Calculated properties

When Hf on Al's site next to a vacancy of N in wurtzite AlN in P63mc (charge 0, spin 1, about Cs symmetry, nucleus: N with 4 Al at 1.87 to 1.91 Å, 3.57 Å from the atom with the most spin, mean of 2 alike) is calculated with r2SCAN on HSE06 geometries (remark: in a test radical the isotropic part was over 25% off the all-electron value), the isotropic ¹⁴N hfcc is 11.1 MHz and the nitrogen-14 anisotropic hyperfine parameter (A∥ − a)/2 is 1.38 MHz.